Formula & Symmetry & Case & Functional & Remark & Formation enthalpy [eV] \\
\hline
In4Ga2Te3Se3 & P3m1, #156 & neutral Se-site vacancy (site 3 of 3), supercell size: 36 atoms, reference: pure elements & LDA & doubtful: it includes the strain energy of another functional's geometry & 2.7 \\
Sc8FeCu2 & C2/m, #12 & neutral Fe-on-Cu antisite defect, supercell size: 33 atoms, reference: pure elements & GGA-PBEsol & - & 0.4 \\
Ca4MgSe5 & R-3m, #166 & neutral native Se interstitial, supercell size: 40 atoms, reference: pure elements & r2SCAN+D3(BJ)-ATM+SOC & doubtful: it includes the strain energy of another functional's geometry & 1.8 \\
ScHfIrCo & F-43m, #216 & neutral interstitial He atom, supercell size: 32 atoms, reference: pure elements & MACE-MPA-0 (machine-learned potential) & - & 0.6 \\